First-principles data

4H-SiC in P63mc, P on C's site next to interstitial H, on the quasi-cubic site of C, net spin 1 μB at charge +1 and 0 μB at charge 0, in a metastable form at charge +1 by HSE06 (remark: one charge is never the lowest (negative U); such values missed their lab check) → relaxation energy (charge +1, from the geometry of charge 0) 0.46 eV, Huang Rhys factor (charge +1, from the geometry of charge 0) 6.9, effective phonon energy (charge +1, along the +1/0 configuration coordinate) 61 meV, relaxation energy (charge 0, from the geometry of charge +1) 0.74 eV, Huang Rhys factor (charge 0, from the geometry of charge +1) 8.7, effective phonon energy (charge 0, along the +1/0 configuration coordinate) 82 meV
abstraction reaction Si(OCH3)4 + OH → Si(OCH2)(OCH3)3 + H2O in the gas phase by ωB97X-D3(BJ) → C-H distance (reacting bond in the first reactant) 1.10 Å, C-H Mayer bond order (reacting bond in the first reactant) 0.97, Hirshfeld charge on the C at the reaction site in the first reactant -0.02 e